When ZnAl2GeN4 (space group I-42m) is calculated with an optimally tuned hybrid (PBE-based, with a spin-orbit correction), the calculated difference between the minimum direct gap and the fundamental gap with the optimally tuned hybrid functional is 0.00 eV.
When Sr2SiS4 (space group P21/m) is calculated with an optimally tuned hybrid (PBE-based, with a spin-orbit correction), the calculated difference between the minimum direct gap and the fundamental gap with the optimally tuned hybrid functional is 0.21 eV.
We ran an optimally tuned hybrid (PBE-based, with a spin-orbit correction) on cubic perovskite KZnF3 and found that its calculated difference between the minimum direct gap and the fundamental gap with the optimally tuned hybrid functional is 1.62 eV.
When BaBe(PO4)F (space group Cc) is calculated with an optimally tuned hybrid (PBE-based, with a spin-orbit correction), the calculated difference between the minimum direct gap and the fundamental gap with the optimally tuned hybrid functional is 0.25 eV.